DFT results

We ran r2SCAN on the Mn_Si substitutional defect at the (101) twin boundary of MnP-type NiSi (0.99 solute atoms per nm²) (remark: not checked against measurements; a lower structure may exist) and found that its energy of segregation from the same kind of site in bulk NiSi to the most stable site (negative if bound) is -0.38 eV.